DFT results

monoclinic HfO₂ [P2₁/c], pair made of Cu at an interstitial site and a Lu atom occupying a Hf lattice site, charge -1, spin 1/2, about C1 symmetry, nucleus: Lu with 7 O at 2.20 to 2.31 Å and 1 Cu at 2.64 Å, part of the defect, 2.64 Å from the atom with the most spin; DD-PBE0 on HSE06 geometries (remark: this charge is never the stable one; the isotropic part lacks core polarization); isotropic ¹⁷⁵Lu hyperfine coupling a -2.09 MHz; anisotropic ¹⁷⁵Lu hyperfine constant b (A∥ = a + 2b) -0.29 MHz